Calculated properties

Crystal; Space group; System; Functional; Remark; Result
Al2La; Fd-3m; Al on La's site paired with one La vacancy; r2SCAN; this method missed its lab check on diffusion in compounds; "migration barrier 1.49 eV; activation energy of diffusion, formation plus migration (stoichiometric crystal at 300 °C) 4.59 eV"
low-cristobalite SiO2(101) with 4.9 single silanol groups per square nanometre; -; "reaction Ru(chd)(CO)3 → Ru(chd)(CO)2* + CO (neutral ligand's displacement; chd = 1,3-cyclohexadiene), 1.63 nm² simulation cell"; RPBE//r2SCAN+rVV10; not checked against measurements; "activation barrier (from the adsorbed state) 1.75 eV; transition-state energy (relative to the separated reactants) 1.92 eV; reverse barrier (from the adsorbed products) 0.17 eV; overall barrier (largest rise from any state to a later one, desorption included) 1.92 eV"
HfO2 glass; -; reaction Hf-O + HBr → Hf-Br + H-O of one molecule with one Hf-O bond, at one 2.17 Å bond chosen for a low-lying TS, where the attacked Hf has 7 O neighbors and the leaving O has 4 Hf, at 101°, 106° and 130° to the bond; r2SCAN+rVV10; "this method missed its lab check on reaction energies; a learned potential made the glass; other bonds change too; the search is unsure in glasses with a metal; the molecule splits at another bond first; the attacked bond doesn't fully break"; "free energy of reaction (each gas at 1 bar, 25 °C) 1.75 eV; free energy of reaction (each gas at 1 bar, 400 °C) 2.37 eV; free energy of reaction (each gas at 1 bar, 900 °C) 3.17 eV"
wurtzite ZnO; P63mc; As on Zn's site, charge +2, spin 1/2, about C3v symmetry, nucleus: O with 1 As at 1.86 Å and 3 Zn at 2.09 to 2.14 Å, 1.86 Å from the atom with the most spin, mean of 3 alike; DD-PBE0 on HSE06 geometries; this charge is never the stable one; "isotropic ¹⁷O hyperfine coupling a -167 MHz; axial ¹⁷O hyperfine coupling b (A∥ = a + 2b) -27.6 MHz; quadrupole coupling eQVzz/h of ¹⁷O -5.30 MHz; net spin on the atom (in its Voronoi cell) 0.169 electrons"
gas-phase dissociation Sn(O)Me2⁺ → SnMe2⁺ + O; -; -; ωB97M-V//ωB97X-D3(BJ); "not checked against measurements; the ion is at best metastable"; dissociation energy at 0 K 3.08 eV
TS(RuO4 + BH3 → RuH(O)3(BH2O), gas-phase addition); -; step 2 of the 2-step path with 2S+1 = 1; ωB97X-V; spin-contaminated; "magnitude of the imaginary frequency 120 cm-1; Ru-B distance (additional bond between the two reactants) 2.43 Å; Ru-B Mayer bond order (additional bond between the two reactants) 0.21; total Hirshfeld charge on the first reactant's atoms 0.02 e; magnitude of the net spin population on the first reactant's atoms 0.07"
zincblende cadmium sulfide; F-43m; point defect Sb_Cd; r2SCAN with HSE06 band edges; -; "transition level above valence band (+2/+1) 0.46 eV; transition level below conduction band (+2/+1) 1.65 eV"
reaction Rh(acac)(cod)* → Rh(cod)* + acac* on Rh(111); -; acac: acetylacetonate, cod: 1,5-cyclooctadiene; optB88-vdW//rev-vdW-DF2; the same calculation in rev-vdW-DF2 missed its lab check; "activation barrier from the adsorbed reactant 0.36 eV; energy of the transition state relative to the gas-phase reactant -2.38 eV"